crystal & space group & functional & remark & Pugh's ductility index (B/G) & longitudinal sound velocity [km s⁻¹] & v$_t$ [km s⁻¹] & Debye sound velocity v$_D$ [km s⁻¹] & Debye temp. [K] & κ$_{min}$ [W/(m·K)] \\
\hline
La$_4$Pt$_3$Zn & Pmm2, no. 25 & DFT-r2SCAN & metallic, and in good metals electrons carry most of the heat & 4.63 & 3.13 & 1.28 & 1.45 & 146 & 0.36 \\